First-principles data

crystal; symmetry; system; functional; result
Pd3AgCu2; P4/mmm; -; DFT-PBEsol; formation energy from the elements -0.07 eV per atom
PtPdNi4; F-43m; -; PBEsol+SOC; "DOS within ~0.4 eV of EF 1.730 states/eV per atom; maximum local spin moment 0.639 Bohr magnetons; maximum absolute m_orb over all atomic sites 0.146 Bohr magnetons"
PdSb2; Pnnm; uniaxially strained by -2.4% along [010]; optB86b-vdW; "DOS within ~0.2 eV of EF 0.381 states/eV per atom; E_strained − E_unstrained 5.478 meV per atom; uniaxial normal stress (compression negative) -3.123 GPa"
CuRh2Al4; Cmmm; -; PET-OMat-S (machine-learned potential); B0 142 GPa